Computed values

| Compound | Space group | System | Functional | Volume [Å³/atom] |
|---|---|---|---|---|
| CdMgSn₂Te₄ | #10 | - | DFT-r2SCAN | 29.9 |
| CaPtSe3 | P63/mmc | - | DFT-PBEsol | 24.2 |
| CdCu₃Mg₂Y₃ | #38 | ε_biax = -1.5% in the (001) plane | DFT-PBEsol | 20.1 |
| CuGaSTe | #160 | - | rev-vdW-DF2 | 21.7 |
| SrScS2 | Imma | P-1 order | DFT-r2SCAN | 22.1 |
| Au₂PdY₄Zn | #166 | - | HISS+SOC | 22.7 |
| DyNaO₂ | #166 | - | DFT-r2SCAN | 13.8 |
| Sc4In3N7 | I4/mmm | - | DFT-PBEsol | 11.8 |
| AuCd₄Pt₃ | #123 | - | PET-OMAD-S (machine-learned potential) | 17.0 |
| C2H8CdN2O4Te2 | P21/c | at 8 GPa | r2SCAN+rVV10 | 10.6 |
| Ag3GeF7 | R3m | - | DFT-PBEsol | 12.9 |
| HgZn3STe3 | R3m | - | Stillinger-Weber (force field) | 27.1 |
| Ag₂Ga₂Y | #139 | pressurized to 10 GPa | DFT-PBEsol | 17.5 |
| MgZn2O3 | P3m1 | +2.4% uniaxial strain along [11-20] | SevenNet-l3i5+D3(BJ) (machine-learned potential) | 12.1 |
| Cu6TaVTe8 | P-4m2 | +2% biaxial strain in the (110) plane | DFT-HSE06 | 27.7 |
| SrPb2Te3 | P-3m1 | - | HSE12 | 35.7 |